{"formula": "Ba2Ag2NiO2Se2", "sg": "I4/mmm, no. 139", "case": "point defect S_Se, 1 in 8", "xc": "HISS", "largest on-site spin moment [μ_B]": 1.774}
{"formula": "AcPtI", "case": "sheet", "xc": "HSE12", "calculated maximum gap around the Fermi energy [eV]": 1.018, "calculated energy separation between the highest filled and lowest empty states [eV]": 1.018}
{"formula": "CaBe2Ge2-type ThCo2P2(100) surface", "case": "4.0 Å film", "xc": "r2SCAN", "VBM depth below vacuum [eV]": 3.9}
{"formula": "HRhS2", "sg": "Pmn21, no. 31", "xc": "LDA", "mh* (harmonic average over directions) [m₀]": 0.804}